{"compound": "W2TiMoS8", "space_group": "No. 25", "method": "rVV10", "remark": "without LO-TO splitting", "highest Γ-point phonon frequency [cm-1]": 419}
{"compound": "MgInNO", "space_group": "No. 26", "method": "r2SCAN meta-GGA", "lattice parameter along the a axis [Å]": 3.469, "b [Å]": 5.898, "lattice parameter c [Å]": 5.444, "theoretical density [g/cm³]": 5.042, "average nearest-neighbour interatomic distance [Å]": 2.044}
{"compound": "CsAlTe2", "space_group": "No. 5", "method": "r2SCAN meta-GGA", "remark": "doubtful", "orientationally averaged effective hole mass (harmonic average) [m_0]": 1.501, "shear modulus (VRH average) [GPa]": 3.26, "VRH Young's modulus [GPa]": 8.30, "VRH Poisson's ratio": 0.272, "longitudinal sound velocity v_l (polycrystalline) [km s⁻¹]": 1.673}
{"compound": "Pb2BO3Br", "space_group": "No. 150", "method": "DFT (PBEsol)", "orientationally averaged effective hole mass (harmonic average) [m_0]": 1.069, "shear modulus (VRH average) [GPa]": 15.18, "VRH Young's modulus [GPa]": 39.46, "C11 [GPa]": 72.12, "C12 [GPa]": 41.52, "C13 [GPa]": 15.22}
{"compound": "Ta2Zr3VN6", "space_group": "No. 187", "method": "HSE06 hybrid DFT", "remark": "doubtful: it includes the strain energy of another functional's geometry", "E_f [eV/atom]": -1.40}
{"compound": "ZnAlNO", "space_group": "No. 26", "method": "r2SCAN meta-GGA", "E_f [eV/atom]": -1.69}
{"compound": "magnesium germanium nitride", "space_group": "No. 122", "method": "r2SCAN meta-GGA", "orientationally averaged effective hole mass (harmonic average) [m_0]": 0.590}
{"compound": "MgCdZnSe3", "space_group": "Cm", "method": "DFT (PBEsol)", "maximum zone-centre phonon frequency ω_max of the modelled cell [cm-1]": 304.8}
{"compound": "Y3In2Al", "space_group": "No. 123", "method": "r2SCAN meta-GGA", "theoretical density [g/cm³]": 5.706, "average nearest-neighbour interatomic distance [Å]": 3.211, "lattice parameter along the a axis [Å]": 3.458, "lattice parameter c [Å]": 12.74, "average nearest-neighbor distance at the 12-coordinate Y site [Å]": 3.312}
{"compound": "Zn5S2Se2Te", "space_group": "No. 160", "system": "(10-10) plane strained biaxially by -1.5%", "method": "DFT (PBEsol)", "lowest zone-center optical phonon frequency (negative if imaginary) [cm-1]": 32.18}
{"compound": "Cd3ZnS4", "space_group": "R3m", "method": "Stillinger-Weber (force field)", "mean atomic volume [Å³ per atom]": 23.4}
{"compound": "RhAl3", "space_group": "No. 221", "method": "r2SCAN meta-GGA", "E_f [eV/atom]": -0.55}
{"compound": "CaCo2SiSb", "space_group": "No. 107", "system": "(001) plane strained biaxially by -1.2%", "method": "r2SCAN meta-GGA", "strain perpendicular to the (001) plane [%]": 1.373}
{"compound": "K4Be4AsP3", "space_group": "No. 44", "method": "HSE12", "remark": "doubtful", "conduction-band effective mass [m_0]": 0.43}
{"compound": "CaPd2AsP3", "space_group": "No. 44", "method": "r2SCAN meta-GGA", "mean atomic volume [Å³ per atom]": 19.8}
{"compound": "Al2Se5", "space_group": "No. 87", "method": "r2SCAN meta-GGA", "remark": "without LO-TO splitting", "highest Γ-point phonon frequency [cm-1]": 416}